Computed values

Task: estimate the GGA-PBEsol result for CaIn$_2$GeO$_6$ in R3 (R3 chemical order, 80% hetero-pairs).
Answer: energy difference ΔE with respect to the R$\bar{3}$ arrangement having 40% dissimilar-atom pairs -17.65 meV per atom